DFT results

Compound, Case, Theory, Remark, Result
the reaction SiH3N(CH3)2* → SiH2N(CH3)2* + H* on Si-terminated tetragonal MoSi2(112) precovered with 8.1 CO per nm², 1.24 nm² cell, harmonic transition-state theory on RPBE//rev-vdW-DF2, "the layer has a lower arrangement that the search missed; the surface itself rearranges; counts from the reactant's rearranged layer; the top may be too high, as its layer is in a higher form than the reactant's; may include a further rebuilding of the surface; only an estimate, as no saddle converged; may be too fast, as any rise to the separated fragments isn't counted", "common logarithm of the reaction probability per surface collision from the gas phase at 300 °C, layer blocking not included -15.5"
reaction Rh(C2H4)2(acac)* → Rh(C2H4)2* + acac* on Rh(111) precovered with 1.3 acac per nm², "1.57 nm² cell, acac: acetylacetonate", harmonic transition-state theory on r²SCAN+rVV10//rev-vdW-DF2, "the same calculation in rev-vdW-DF2 missed its lab check on clean surfaces' barriers; any barrier to entering the layer is left out; the slab's lower magnetic state isn't used; may be too fast, as any rise to the separated fragments isn't counted", "common logarithm of the reaction probability per surface collision from the gas phase at 300 °C, layer blocking not included 0.0"
the reaction PtF6* → PtF5* + F* on Si-terminated PtSi(011) (axes b < a < c) precovered with 5.1 F per nm², 1.58 nm² cell, harmonic transition-state theory on rev-vdW-DF2, "this method missed its lab check on clean surfaces' barriers; the barrier may be too high, as the path starts above the reactants' lowest state; the surface itself rearranges; the layer rearranges into a higher form than its reference, and a lower one may exist; a lower path, on which other bonds change too, may exist; any barrier to entering the layer is left out; may be too fast, as any rise to the separated fragments isn't counted; further bonds break past the saddle", "common logarithm of the reaction probability per surface collision from the gas phase at 300 °C, layer blocking not included 0.0"
CH3CH2OH(ads) → CH3CH2O(ads) + H(ads) on acetylacetonate-covered Ru(0001) (2.5 ligands/nm²), "1.59 nm² cell, acac: acetylacetonate", harmonic transition-state theory on optB88-vdW//rev-vdW-DF2, "the same calculation in rev-vdW-DF2 missed its lab check on clean surfaces' barriers; the barrier may be too high, as the path starts above the reactants' lowest state; any barrier to entering the layer is left out", "common logarithm of the reaction probability per surface collision from the gas phase at 300 °C, layer blocking not included -2.4"
the reaction Co(CH2CHCH2)(CO)3* → Co(CH2CHCH)(CO)3* + H* on Co/Si-terminated CoSi(100) precovered with 5.1 I per nm², 1.56 nm² cell, harmonic transition-state theory on RPBE//rev-vdW-DF2, "may be too fast, as any rise to the separated fragments isn't counted", "common logarithm of the reaction probability per surface collision from the gas phase at 300 °C, layer blocking not included -42.1"
reaction N2H4* → 2 NH2* on Ir(111) precovered with 2.5 Me-amd per nm², "1.61 nm² cell, Me-amd: N,N'-dimethylacetamidinate", harmonic transition-state theory on optB88-vdW//rev-vdW-DF2, the same calculation in rev-vdW-DF2 missed its lab check on clean surfaces' barriers; any barrier to entering the layer is left out, "common logarithm of the reaction probability per surface collision from the gas phase at 300 °C, layer blocking not included 0.0"
the reaction AlCl3* → AlCl2* + Cl* on Al-terminated RuAl(100) precovered with 11.2 CO per nm², 1.07 nm² cell, harmonic transition-state theory on rev-vdW-DF2, "this method missed its lab check on clean surfaces' barriers; the saddle has no imaginary mode on a rigid slab; the layer rearranges into a higher form than its reference, and a lower one may exist; may be too fast, as any rise to the separated fragments isn't counted", "common logarithm of the reaction probability per surface collision from the gas phase at 300 °C, layer blocking not included -16.9"
AlCl3* → AlCl2* + Cl* on Rh-precovered Al/Rh-terminated RhAl(110) (15.8 Rh/nm²), 1.01 nm² of surface per periodic cell, harmonic transition-state theory on RPBE//rev-vdW-DF2, "may be too fast, as any rise to the separated fragments isn't counted", log10 of the reactive sticking coefficient at 300 °C 0.0
the reaction SiH3N(CH3)2* → N(CH3)2* + SiH3* on Ni-terminated δ-Ni2Si(100) (axes b < a < c) precovered with 22.9 Ni per nm², 1.05 nm² cell, harmonic transition-state theory on optB88-vdW//rev-vdW-DF2, "the same calculation in rev-vdW-DF2 missed its lab check on clean surfaces' barriers; may be too fast, as any rise to the separated fragments isn't counted", log10 of the reactive sticking coefficient at 300 °C 0.0
reaction Cu(hfac)(cod)* → Cu(hfac)* + cod* on Al-terminated θ-CuAl2(001) precovered with 15.9 Al per nm², "1.83 nm² cell, cod: 1,5-cyclooctadiene, hfac: hexafluoroacetylacetonate", harmonic transition-state theory on r²SCAN+rVV10//rev-vdW-DF2, "the same calculation in rev-vdW-DF2 missed its lab check on clean surfaces' barriers; the saddle has no imaginary mode on a rigid slab; the surface itself rearranges; may be too fast, as any rise to the separated fragments isn't counted", log10 of the reactive sticking coefficient at 300 °C 0.0
reaction AlH3(N(CH3)3)* → AlH3* + N(CH3)3* on Al-terminated Al3Ti(110) precovered with 10.0 Cl per nm², 1.4 nm² of surface per periodic cell, harmonic transition-state theory on optB88-vdW//rev-vdW-DF2, "the same calculation in rev-vdW-DF2 missed its lab check on clean surfaces' barriers; the layer has a lower arrangement that the search missed; the barrier may be too high, as the path starts above the reactants' lowest state; the saddle has no imaginary mode on a rigid slab; the surface itself rearranges; the layer rearranges into a higher form than its reference, and a lower one may exist; may include a further rebuilding of the surface; may be too fast, as any rise to the separated fragments isn't counted", "common logarithm of the reaction probability per surface collision from the gas phase at 300 °C, layer blocking not included -10.0"
"dissociation of adsorbed cyclo[C(CH3)(SiI3)CHCHCHCH] into adsorbed MeCp and adsorbed SiI3 on Si-terminated HfSi(210), with axes b < c < a", -, harmonic transition-state theory on r²SCAN+rVV10//rev-vdW-DF2, the same calculation in rev-vdW-DF2 missed its lab check on barriers; it probably has a faster way to split; further bonds break past the saddle, log10 of the reactive sticking coefficient at 300 °C 0.0
reaction Co(iPr-dad)2* → Co(CH3CH(CH3)NCHCNCH(CH3)CH3)(iPr-dad)* + H* on Si-terminated CoSi2(111) precovered with 0.7 iPr-dad per nm², "1.49 nm² cell, iPr-dad: 1,4-diisopropyl-1,4-diazabutadiene", harmonic transition-state theory on rev-vdW-DF2, "this method missed its lab check on clean surfaces' barriers; any barrier to entering the layer is left out; may be too fast, as any rise to the separated fragments isn't counted", "common logarithm of the reaction probability per surface collision from the gas phase at 300 °C, layer blocking not included -5.2"
"dissociation of adsorbed WOF4 into adsorbed WOF3 and F on H-covered, Si-terminated tetragonal WSi2(112) (7.2 H nm⁻²)", 1.24 nm² of surface per periodic cell, harmonic transition-state theory on r²SCAN+rVV10//rev-vdW-DF2, "the same calculation in rev-vdW-DF2 missed its lab check on clean surfaces' barriers; the barrier may be too high, as the path starts above the reactants' lowest state; the layer rearranges into a higher form than its reference, and a lower one may exist; any barrier to entering the layer is left out; may be too fast, as any rise to the separated fragments isn't counted", "common logarithm of the reaction probability per surface collision from the gas phase at 300 °C, layer blocking not included -5.8"
reaction Ti(CH3)Cl3* → TiCl3* + CH3* on Al-terminated γ-TiAl(110) precovered with 6.6 C2H5 per nm², 1.37 nm² of surface per periodic cell, harmonic transition-state theory on optB88-vdW//rev-vdW-DF2, "the same calculation in rev-vdW-DF2 missed its lab check on clean surfaces' barriers; the barrier may be far too high, as the path may not begin at the reactant's lowest pose; the surface itself rearranges; the layer rearranges into a higher form than its reference, and a lower one may exist; may include a further rebuilding of the surface; may be too fast, as any rise to the separated fragments isn't counted", "common logarithm of the reaction probability per surface collision from the gas phase at 300 °C, layer blocking not included -30.1"
the reaction CH3OH* → CH2OH* + H* on Mo(110) precovered with 1.7 C6H6 per nm², 1.75 nm² cell, harmonic transition-state theory on RPBE//rev-vdW-DF2, any barrier to entering the layer is left out, "common logarithm of the reaction probability per surface collision from the gas phase at 300 °C, layer blocking not included -11.2"